Simulation summary

Compound & Symmetry & System & Method & Remark & Result \\
\hline
Ga5AlN5As & P3 & - & r²SCAN & - & a 5.725 angstrom; cell parameter along the c axis 5.362 angstrom \\
SrPo & Fm-3m & (001) surface, 16.9 Å film & r²SCAN & - & γ$_{surf}$ 0.3 J m⁻² \\
Cu2 Ga2 In1 Mg7 & I2$_1$2$_1$2$_1$ & two widely spaced dopants & PET-OMat-S (machine-learned potential) & doubtful: the cell, or its vacuum, may be too small for this result & energy of the pair relative to the two isolated defects 0.007 eV \\
K3PdH5 & P4/mbm & neutral Pd vacancy, 36-atom cell, from the pure elements & r²SCAN & - & defect formation energy 3.6 eV \\